First-principles data

| Compound | Symmetry | Functional | Remark | E_mix (ref. InSiTe₃ and InSiS₃, both P3̄1m) [meV atom⁻¹] |
|---|---|---|---|---|
| ordered InSiTe₀.₅S₂.₅ | Cm, #8 | DFT (r2SCAN) | doubtful: it includes the strain energy of another functional's geometry | 15.13 |